Simulation summary

compound; system; method; remark; eigenvalue of A(³¹P) closest to zero [MHz]; ³¹P A-tensor principal component of second-largest magnitude [MHz]; largest-magnitude principal value of the ³¹P hyperfine tensor [MHz]
indium(III) phosphide; Pt substitutional on In, charge +1, spin 1, about Cs symmetry, nucleus: P with 1 Pt at 2.36 Å and 3 In at 2.60 to 2.61 Å, 2.36 Å from the atom with the most spin; HSE06; "the ground state is unsure; the isotropic part lacks core polarization"; 100; 119; 212